Crystal & Case & Functional & Remark & Shortest bond from adsorbate N to surface Ni [angstrom] & Largest N-N bond length change upon adsorption [angstrom] \\
\hline
N2 adsorbed on the clean NiSi(010) surface, indexed in the Pnma setting with b shortest & associative (non-dissociative) adsorption at 0.89 nm⁻² & r2SCAN+rVV10 & the thin slab distorts; the surface is metastable, as it has a lower form & 1.87 & 0.012 \\